DFT results

rutile SnO2 (P42/mnm), Zn on Sn's site next to interstitial H, charge 0, spin 1/2, about C1 symmetry, nucleus: Sn with 6 O at 2.05 to 2.08 Å, 4.8 Å from the atom with the most spin / HSE06 (remark: the isotropic part lacks core polarization) / tin-119 hyperfine tensor eigenvalue with the smallest absolute value 10.6 MHz / principal ¹¹⁹Sn hyperfine coupling constant of intermediate magnitude 13.1 MHz / largest-magnitude principal value of the ¹¹⁹Sn hyperfine tensor 13.2 MHz